Calculated properties

AlCo4Fe2Si (#129)
functional: SevenNet-l3i5 (machine-learned potential)
remark: without LO-TO splitting
highest Γ-point phonon frequency: 314 cm-1